## As vacancy close to the interface between Al₂O₃ and the cation-terminated (001) surface of In₀.₅Ga₀.₅As, 4.9 Å beneath interface 1 in In₀.₅Ga₀.₅As, upper cation-terminated (001) In₀.₅Ga₀.₅As–Al₂O₃ interface
HISS results
remark: one site in one model; one charge is only metastable; the defect moves or rebonds away from this site; the same calculation in HSE06 missed its lab check
transition level above valence band of In0.5Ga0.5As (-1/-3): 1.33 eV